Calculated properties

We ran DFT-r2SCAN on a Ga atom (bonded to 4 O; 3.99 Å from the defect) at an O vacancy holding one H (charge +1; as H on metal; the missing O was bonded to 4 In; nearest metals In at 2.1 Å, In at 2.3 Å, In at 2.5 Å, In at 2.6 Å and Ga at 3.3 Å) in a-InGaZnO (In:Ga:Zn = 4:1:1) (remark: not checked against measurements; a learned potential made the glass; without the cell's charged background, about 0.2 eV higher per unit of positive charge; with the core hole its sign may differ) and found that its ΔEB(Ga 1s, initial state) with respect to the pristine-film Ga average is -0.04 eV and its ΔEB(Ga 1s, initial state) with respect to the same site in the defect-free cell is 0.08 eV.
When the gas-phase dissociative electron attachment e⁻ + In(SiCl3)Cl2 → In(SiCl3)Cl + Cl⁻ is calculated with CCSD(T)//ωB97X-D3(BJ) (remark: not checked against measurements), the thermochemical reaction threshold ΔE(0 K) is 0.28 eV.
We ran ωB97M-V//ωB97X-D3(BJ) on the vapor-phase conversion of HfI4 to Hf(N(CH3)2)I3 by protonolysis with HN(CH3)2 (byproduct HI) (remark: this method missed its lab check on transition metals' reaction enthalpies) and found that its 298 K reaction enthalpy is 36.6 kJ mol⁻¹, its Gibbs free energy of the products relative to the reactants at 100 °C and 1 bar is 36.5 kJ mol⁻¹, its Gibbs free energy of the products relative to the reactants at 200 °C and 1 bar is 36.4 kJ mol⁻¹, its Gibbs free energy of the products relative to the reactants at 300 °C and 1 bar is 36.1 kJ mol⁻¹ and its Gibbs free energy of the products relative to the reactants at 400 °C and 1 bar is 35.7 kJ mol⁻¹.
When INT2 on the aqueous-phase pathway for Si–N bond breaking by H3PO4 in the SiF3-NHSiH3 cluster model of silicon nitride (no further explicit waters, etchant at 1 mol/L, associative path; at this point: adduct) is calculated with B3LYP-D4/C-PCM, the r(Si–N_leaving) is 1.933 Å, the silicon–oxygen distance in the new bond is 1.674 Å and the ∠(new ligand–central atom–leaving group) is 86 °.
We ran r²SCAN-D4//ωB97X-D3(BJ) on the post-reaction adduct of Cu(acetylacetonate)2 + BCl3 → Cu(acetylacetonate)Cl + BCl2OC(CH3)(CHC(CH3)(O)) in the gas phase (doublet; acac: acetylacetonate) (remark: not checked against measurements) and found that its H_rel (298 K, separated reactants as zero) is -126.3 kJ mol⁻¹.
When the band of the C-C stretch of CH bonded to two C and Hf (mixed with the bend of CH bonded to two C and Hf; C-C stretch of CH3 bonded to C; the 3rd highest in wavenumber of 3 such; one mode per cell) at the reacting site after the step Si-H* + Hf(MeCp)2Me(OMe) → Si-Hf(MeCp)2(OMe)* + CH4 on (2×1)-reconstructed Si(100) surface with each dimer atom capped by a single H (1.2 nm² cell) is calculated with DFT-PBEsol (remark: the product may have lower forms), the average length of the bonds undergoing the stretching vibration is 1.420 Å.
We ran LAK on r²SCAN geometries on W_Ti-doped cubic SrTiO3 (Pm-3m) at 3.7% Ti-site occupancy (6.2×10^20 cm^-3) (periodic array of neutral dopants, at the undoped r2SCAN lattice, no spin-orbit coupling) (remark: the same calculation in HSE06 missed its lab check) and found that its Fermi energy EF above the valence-band maximum (VBM) is 2.707 eV.
We ran ωB97X-D3(BJ) on gaseous PtMe3(NH2) (name: amidotrimethylplatinum) and found that its largest C–Pt–N bond angle is 141 °.
We ran LC-ωPBE-D3(BJ)/SMD//B3LYP-D4 on Si(CH3)(OH)2–OSiH3 + H3PO4 (aqueous Si–O cleavage, low-k organosilicate cluster model) (no further explicit waters, etchant at 1 mol/L, direct path with no adduct) (remark: this method missed its lab check) and found that its free energy of activation ΔG_act (25 °C, max. rise from reactants or any prior minimum) is 96.5 kJ mol⁻¹ and its log10 k (Eyring, per bond, k in s⁻¹, 25 °C, 1 M etchant) is -4.1.
When the reaction Zr(CH3O)(MeCp)(CH3)* → Zr(CH3O)(CH3)* + (MeCp)* on Si-terminated ZrSi2(021) (axes c < a < b) is calculated with rev-vdW-DF2, the Zr-C bond length in the transition state (breaking bond) is 2.64 Å, the magnitude of the TS imaginary frequency with the slab atoms held fixed is 92 cm^-1, the net Bader charge of the adsorbate at the transition state is 0.46 e and the ZPE difference between transition state and initial state is -0.13 eV.
We ran LAK ΔSCF on r²SCAN geometries on an O atom (neighbours Ga at 1.81 Å (which has 3 O), Ga at 1.88 Å (4 O), Zn at 1.98 Å (4 O); 2.61 Å from the defect) at an O vacancy holding two H (charge 0; as two H on metals; the missing O was bonded to 2 Ga and 1 Zn; nearest metals Ga at 1.8 Å, Ga at 1.9 Å, Zn at 2.5 Å, Ga at 2.6 Å and Zn at 3.2 Å) in amorphous In-Ga-Zn oxide (In:Ga:Zn = 1:3:6) (remark: not checked against measurements; a learned potential made the glass) and found that its O 1s XPS binding energy shift vs. the mean over O atoms in the defect-free film is 0.27 eV.
When the F_O–Ga_Al center in theta-aluminum oxide (charge 0, spin 1/2, on the Al site with 4 O at a mean 1.77 Å and the O site with 3 Al at a mean 1.83 Å, about Cs symmetry, nucleus: Al with 6 O at 1.82 to 2.02 Å, 3.25 Å from the atom with the most spin, mean of 2 alike) is calculated with DD-PBE0 on HSE06 geometries (remark: this charge is never the stable one; the isotropic part lacks core polarization), the isotropic hyperfine parameter a for ²⁷Al is 19.8 MHz and the ²⁷Al dipolar hyperfine coupling b (A∥ = a_iso + 2b) is 1.09 MHz.
We ran r²SCAN+rVV10 on a P atom (in Cl2P; bonded to 2 Cl, and to O of the surface) of reacted PCl3 (split into Cl2P (on Hf and O) and Cl (on Hf)) on bare monoclinic-phase HfO2 (-111) substrate (coverage 0.76 per nm²) (remark: other products may be lower) and found that its d_min(P–Cl) is 2.18 Å, its longest P–Cl bond is 2.19 Å, its d(P–O_surf) is 1.56 Å and its z coordinate relative to the highest non-hydrogen atom of the slab without adsorbate is 1.6 Å.
We ran harmonic transition-state theory on rev-vdW-DF2 on SiH3CH3* → SiH2CH3* + H* on Si-terminated C54-TiSi2(111) with 5.9 I/nm² preadsorbed (1.36 nm² cell) (remark: this method missed its lab check on clean surfaces' barriers; the layer has a lower arrangement that the search missed; the layer rearranges into a higher form than its reference, and a lower one may exist) and found that its decadic logarithm of the forward rate coefficient in s⁻¹ at 200 °C is 3.6, its decadic logarithm of the forward rate coefficient in s⁻¹ at 300 °C is 4.8, its decadic logarithm of the forward rate coefficient in s⁻¹ at 400 °C is 5.7 and its log10 of the probability of reaction per impinging gas molecule at 300 °C, provided the layer does not block it is -7.4.
We ran transition-state theory on PBEsol on a single Mn adatom on Ru(10-10) (remark: the same calculation in r2SCAN+rVV10 missed its lab check on barriers; only a scale, as the barrier is under 3 kT) and found that its hopping rate per path in the easiest direction at 400 °C is 3.1e+11 s⁻¹.
We ran DFT-HSE06 on the N_O–N_O center in m-zirconium dioxide (charge -1, spin 1/2, on the O site with 4 Zr at a mean 2.21 Å and the O site with 4 Zr at a mean 2.21 Å, about Ci symmetry, nucleus: O with 3 Zr at 2.05 to 2.17 Å, 3.01 Å from the atom with the most spin, mean of 2 alike) (remark: this charge is never the stable one) and found that its ¹⁷O principal hyperfine coupling constant (smallest in magnitude) is -0.02 MHz, its ¹⁷O principal hyperfine coupling constant (middle by magnitude) is 0.07 MHz, its ¹⁷O A-tensor eigenvalue of largest magnitude is -5.53 MHz and its core correction A1c to the ¹⁷O Fermi-contact hyperfine coupling is 1.41 MHz.
When an O atom (neighbours Zn at 1.95 Å (which has 4 O), Zn at 2.05 Å (5 O), In at 2.14 Å (4 O), In at 2.27 Å (6 O); 1.93 Å from the defect) at an O vacancy (charge +2; the missing O was bonded to 1 In and 3 Zn; nearest metals Zn at 2.3 Å, In at 2.3 Å, Zn at 2.6 Å, Zn at 2.7 Å and Zn at 2.7 Å) in amorphous ternary oxide containing indium and zinc in a mole ratio of 1 to 3 is calculated with r²SCAN with a full core hole (remark: such values missed their lab check; a learned potential made the glass), the change in oxygen K-edge X-ray absorption onset energy from that of the same atom without the defect is -0.25 eV and the centre-of-gravity shift of the O K-edge absorption spectrum with respect to the same atom in the defect-free cell is -0.13 eV.
We ran LDA on r²SCAN+rVV10 geometries on a shorted capacitor of polar (Pca21) Hf0.5Zr0.5O2 (001) on Ti-ended TiN(111) and under RuAl(110) (8 cation planes thick, ordered alloy, rock-salt TiN and CsCl-type RuAl strained to fit the film, abrupt single-domain model, polarization counted from cubic fluorite) (remark: not checked against measurements) and found that its difference in average electron barrier height of the two interfaces (polarization up minus down) is 0.42 eV and its excess energy of the P↑ state over the P↓ state is -0.63 J m-2.
When Na_i in niobium mononitride (P-6m2, No. 187) is calculated with optB86b-vdW on r²SCAN geometries (remark: not checked against measurements; a structure wasn't relaxed in its final electronic state), the dissolution energy of Na, referenced to bulk Na is 9.80 eV.
When Ta dissolved in tungsten (Pm-3n, No. 223) is calculated with RPBE on r²SCAN geometries (remark: the same calculation in r2SCAN missed its lab check on differences between solutes), the Q_vac (equilibrium, from the most stable site) is 6.40 eV.
When the gas-phase ion-pair formation e⁻ + SeCl(NEt2) → Se(NEt2)⁺ + Cl⁻ + e⁻ is calculated with B2GP-PLYP-D3(BJ)//ωB97X-D3(BJ) (remark: not checked against measurements), the thermochemical reaction threshold ΔE(0 K) is 6.37 eV.
When S_O in MgZnO2 (Pmc2_1, No. 26) (an ordered alloy, on the 2a site with 2 Mg + 2 Zn neighbours at a mean 1.98 Å) is calculated with DFT-r2SCAN (remark: this charge state isn't settled), the minimum S–O interatomic distance in charge state +3 is 1.65 Å and the magnitude of the S displacement from its lattice site for defect charge +3 is 0.46 Å.
When the gas-phase dissociative electron attachment e⁻ + Y(iPr-fmd)3 → Y(iPr-fmd)2⁻ + iPr-fmd (iPr-fmd: N,N'-diisopropylformamidinato) is calculated with r²SCAN-D4//ωB97X-D3(BJ) (remark: not checked against measurements; a ground state's spin is unsure), the thermochemical reaction threshold ΔE(0 K) is 5.22 eV.
When the Na_Cu–Zn_Cu center in cuprite copper(I) oxide (charge -1) is calculated with DFT-r2SCAN (remark: such values missed their lab check, which had only other elements), the mean initial-state Cu 2p binding energy shift of 2 atoms at 2.9 Å from the defect centre, relative to the pristine crystal is -0.56 eV, the initial-state Cu 2p BE shift vs. pristine bulk (one atom at 3.0 Å from the defect center, lower-valued of 2 distinct environments there) is -0.43 eV, the initial-state ΔEB(Cu 2p) w.r.t. perfect crystal (one atom at r = 3.0 Å from defect center, higher-valued of 2 site types at this r) is -0.37 eV, the initial-state shift in Cu 2p core-electron binding energy (ΔCEBE) from its perfect-crystal value, for a single atom 3.1 Å from the defect center is -0.51 eV, the initial-state Cu 2p BE shift vs. pristine bulk (one atom at 3.2 Å from the defect center, lower-valued of 2 distinct environments there) is -0.59 eV and the initial-state ΔEB(Cu 2p) w.r.t. perfect crystal (one atom at r = 3.2 Å from defect center, higher-valued of 2 site types at this r) is -0.51 eV.
When the reaction Cu(hfac)(cod)* → Cu(CF3C(O)CC(CF3)O)(cod)* + H* on Al-terminated θ-CuAl2(001) precovered with 3.8 C2H5 per nm² (1.83 nm² cell, cod: 1,5-cyclooctadiene, hfac: hexafluoroacetylacetonate) is calculated with rev-vdW-DF2 (remark: this method missed its lab check on clean surfaces' barriers; the surface itself rearranges; the layer rearranges into a higher form than its reference, and a lower one may exist; it binds differently on the clean surface), the ΔΔE_TS (covered − clean, each vs. gas phase) is 1.19 eV.
When Ag on Zn's site next to Al on Zn's site in zinc-blende ZnS (F-43m) (in its lowest form at each charge) is calculated with DFT-HSE06 (remark: not checked against measurements), the formation energy change ΔE_form at the VBM for defect charge +1 and a -1.5% hydrostatic change in cell volume is 59 meV, the formation energy change ΔE_form at the VBM for defect charge +1 and a +1.5% hydrostatic change in cell volume is -57 meV, the ΔEf at -2% biaxial strain in the (001) plane, lowest-energy defect orientation, q = +1, EF = E_VBM is 59 meV, the ΔEf at +2% biaxial strain in the (001) plane, lowest-energy defect orientation, q = +1, EF = E_VBM is -62 meV, the formation energy at -1% strain under [110] uniaxial stress relative to the unstrained crystal, charge state +1, energetically most favourable orientation, Fermi level at the valence band maximum is 26 meV and the formation energy at +1% strain under [110] uniaxial stress relative to the unstrained crystal, charge state +1, energetically most favourable orientation, Fermi level at the valence band maximum is -20 meV.
We ran RPBE//r²SCAN+rVV10 on the reaction H(g) + CH3* → CH4(g) (abstraction by a radical) at a surface C atom at a step's edge on stepped 4H-SiC(0001) surface with bilayer steps, H-terminated except at the reaction site (a neighbouring C bears H, 2.62 nm² cell) (remark: not checked against measurements) and found that its adsorption energy prior to reaction, negative for binding is 0.10 eV, its energy of reaction from isolated reactants to adsorbed products, before any product desorbs is -1.78 eV and its E_des of the gaseous product is -0.09 eV.
We ran r²SCAN+rVV10 on the reaction N(surface) + H2O(g) + 1/2 H2(g) → O(surface) + NH3(g) on initially bare ZrN(100) after substitution of 9.5 N/nm² by O (0.84 nm² cell) (remark: not checked against measurements) and found that its integral reaction energy at this coverage, averaged from zero coverage is -0.10 eV and its coverage-averaged reaction energy, 7.2 nm⁻² → this coverage is 0.01 eV.
We ran DD-r²SCAN on Ir_Zn in B4 zinc(II) oxide (net spin 1 μB at charge +2 and 2 μB at charge +1) (remark: such barriers missed their lab check, and real ones can be far lower) and found that its activation barrier for capture of an electron at charge +2, Marcus model is 0.04 eV and its ΔEb for h⁺ capture (Marcus), initial charge state +1 is 0.11 eV.
When a Zn atom (bonded to 4 O; 2.92 Å from the defect) at an O vacancy with two H 3.6 and 3.9 Å away (charge +2; as one H on metal and a hydroxyl; the missing O was bonded to 1 In and 3 Zn; the metals nearest to the vacant site are Zn at 1.7 Å, Zn at 2.2 Å, Zn at 2.2 Å, In at 2.5 Å and Zn at 3.0 Å) in a-InGaZnO (In:Ga:Zn = 2:1:3) is calculated with DFT-r2SCAN (remark: not checked against measurements; a learned potential made the glass; without the cell's charged background, about 0.2 eV higher per unit of positive charge; with the core hole its sign may differ), the ΔEB(Zn 1s, initial state) with respect to the pristine-film Zn average is 0.56 eV and the ΔEB(Zn 1s, initial state) with respect to the same site in the defect-free cell is 0.04 eV.
When the F_O–H_i center in hafnon (hafnium orthosilicate) (charge -1, spin 1/2, about C1 symmetry, nucleus: O with 1 Si at 1.61 Å and 2 Hf at 2.20 Å, 2.2 Å from the atom with the most spin) is calculated with r²SCAN on HSE06 geometries (remark: this charge is never the stable one; the sign means little, as η is near 1), the oxygen-17 quadrupole coupling constant (QCC) is 2.53 MHz.
When the reaction SiH3Cl* → SiH2Cl* + H* on Co/Si-terminated CoSi(100) precovered with 1.3 iPr-amd per nm² (1.56 nm² cell, iPr-amd: N,N'-diisopropylacetamidinate) is calculated with harmonic transition-state theory on r²SCAN+rVV10//rev-vdW-DF2 (remark: the same calculation in rev-vdW-DF2 missed its lab check on clean surfaces' barriers; the slab's lower magnetic state isn't used), the log10 of the backward rate constant in site⁻¹ s⁻¹ at 300 °C and unit coverages is 7.2 and the log10 of the probability of reaction per impinging gas molecule at 300 °C, provided the layer does not block it is 0.0.